{"formula": "the reaction SiBr3Cl* → SiBr3* + Cl* on Si-terminated tetragonal MoSi2(112)", "xc": "rev-vdW-DF2", "Cl-Si distance in the transition state (breaking bond) [Å]": 2.35, "magnitude of the transition state's imaginary frequency (rigid slab) [cm-1]": 165, "net Bader charge on the adsorbate in the transition state [e]": -0.54, "zero-point correction to the forward barrier [eV]": -0.05}
{"formula": "surface reaction SiH2Cl2_ads → SiH2Cl_ads + Cl_ads on Ti5Si3(0001), Si/Ti termination", "xc": "rev-vdW-DF2", "remark": "the program warned about an electronic state; the barrier may be too low, as DFT didn't follow the whole path; it probably has a faster way to split", "Cl-Si distance in the transition state (breaking bond) [Å]": 2.74, "magnitude of the transition state's imaginary frequency (rigid slab) [cm-1]": 49, "net Bader charge on the adsorbate in the transition state [e]": -1.20, "zero-point correction to the forward barrier [eV]": -0.02}
{"formula": "SiClI3(ads) → SiI3(ads) + Cl(ads) on Si-terminated NiSi2(111)", "xc": "rev-vdW-DF2", "remark": "a lower path, on which other bonds change too, may exist", "Cl-Si distance in the transition state (breaking bond) [Å]": 2.50, "magnitude of the transition state's imaginary frequency (rigid slab) [cm-1]": 143, "net Bader charge on the adsorbate in the transition state [e]": -0.55, "zero-point correction to the forward barrier [eV]": -0.04}
{"formula": "SiClI* ⟶ SiI* + Cl* at the Ni-terminated (100) facet of δ-phase Ni2Si (lattice constants b < a < c)", "xc": "rev-vdW-DF2", "Cl-Si distance in the transition state (breaking bond) [Å]": 2.40, "magnitude of the transition state's imaginary frequency (rigid slab) [cm-1]": 32, "net Bader charge on the adsorbate in the transition state [e]": 0.02, "zero-point correction to the forward barrier [eV]": -0.01}